DFT results

p(2×2)-O/Ir(111) (0.25 ML, fcc hollow), surface Ir atom (bonded to 9 Ir, and to C of the adsorbate; 1.2 Å below the adsorbate-free surface's top heavy atom) beside the adsorbed product of the step RuCp2 → Ru(C5H5)* + C5H5*, coverage 0.98 × 10¹⁴ cm⁻²
functional: RPBE ΔSCF on r²SCAN+rVV10 geometries
remark: its lab check passed, but had no case like this; the product may have lower forms
Ir 4f7/2 core-level binding energy relative to E<sub>F</sub> (calibrated against one experimental peak): 60.57 eV
XPS chemical shift of Ir 4f7/2 from the substrate component: -0.24 eV